Computed values

Within PBEsol, Ru_Ge in post-perovskite magnesium metagermanate in Cmcm (on 1 of 6 sublattice sites) (remark: doubtful: differences from other cells or methods may come from unequal k-meshes, smearings or other settings) is found to have a largest local magnetic moment (spin contribution) of 1.138 μB.

Within LDA, the (10-11) facet of SrAg2Te2 in P-3m1 (3.5-Å-thick slab) (remark: doubtful: it includes the strain energy of another functional's geometry) is found to have a surface energy σ of 0.4 J m⁻².

LuCl2Br in C2/m was studied in PET-MAD-S 1.6+D3(BJ) (machine-learned potential), where its compression modulus equals 14 GPa.

Within r2SCAN, Sc2MnMoO6 in R3 is found to have an electronic density of states near the Fermi level (within about 0.4 eV) of 0.302 states/eV per atom, a spin polarisation of the electronic states near the Fermi level of 99.99 % and a largest local magnetic moment (spin contribution) of 4.367 μB.

Sr6Te3S2Se in C2 was studied in LDA (remark: doubtful: it includes the strain energy of another functional's geometry), where its formation energy per atom equals -2.1 eV atom⁻¹.

Within PBEsol, Pt_Rh in HfRh2Ga in I4/mmm (on 1 of 16 sublattice sites) is found to have a ΔE_sub of 0.0 eV.

Within PBEsol, the (10-10) facet of C14 Laves phase KNa2 (19.0-Å-thick slab) is found to have a surface energy σ of 0.2 J m⁻².

Within PBE0, Ca2GeTe3 in Immm is found to have a volume per atom of 31 Å³/atom.

The (001) surface of Sc3Zn4Al2 in C2/m (14.5 Å film) was studied in N12, where its electronic density of states near the Fermi level (within about 0.2 eV) equals 0.626 states/eV per atom.

V_Ga (q = 0) (site 7 of 7) in Ga7P3Sb4 in Cm (42-atom cell, chemical potentials of the pure elements) was studied in PET-MAD-S 1.6 (machine-learned potential), where its ΔEf equals 1.7 eV.

Within HSE06+D3(BJ), In substituting for Sn (site 2 of 2) in Zr2Sn3S10 in P-3m1 (1 in 9) is found to have a calculated widest gap in the density of states around EF of 1.630 eV, a calculated E_LUMO − E_HOMO of 0.000 eV, a total spin moment ms of the cell of 1 μB and a largest local magnetic moment (spin contribution) of 0.115 μB.

V_Al (q = 0) in Hf2Ni9Al in P4/mmm (48-atom cell, chemical potentials of the pure elements) was studied in PET-OMat-S (machine-learned potential), where its ΔEf equals 3.7 eV.